DFT results

Within r2SCAN meta-GGA, Al₂AuCo (P4/mmm) is found to have a hyperbolic spectral bandwidth Δ(ħω) of 0.20 eV and an avg. Im ε_inter for λ from 800 to 2500 nm of 19. Within HSE06 hybrid DFT, Ge₂Na₂Se₅ (Pna2₁) is found to have a calculated band gap of 2.43 eV. CaGa₂O₆Si (C2/c) was studied in HSE06 hybrid DFT, where its calculated minimum direct energy gap equals 5.13 eV and its calculated fundamental gap including spin–orbit effects equals 4.95 eV. Within r2SCAN+U, Cu2CoSeO6 (C2/c) is found to have an E_hull of 133 meV/atom and a crystal density of 5.74 g cm⁻³. Be₂Cs₂S₃ (C2/c) was studied in r2SCAN+rVV10, where its E_hull equals 23 meV/atom, its cohesive energy (E_coh) equals 3.97 eV per atom and its crystal density equals 3.15 g cm⁻³. Within r2SCAN+U, AsCuO₆Pt (C2/c) is found to have a magnetization M of 0.22 μB per atom. CoNiZn₂ (P4/mmm) was studied in r2SCAN meta-GGA, where its minimum nickel–zinc bond distance d_min equals 2.48 angstrom and its minimum cobalt–zinc bond distance d_min equals 2.55 angstrom. BaGe₂Ru₂ (I4/mmm) was studied in r2SCAN meta-GGA, where its volume-normalized absorption cross section of a small nanosphere in water (400–700 nm) equals 15 μm²/μm³ and its volume-normalized absorption cross section of a small nanosphere in water (700–1350 nm) equals 8.3 μm²/μm³.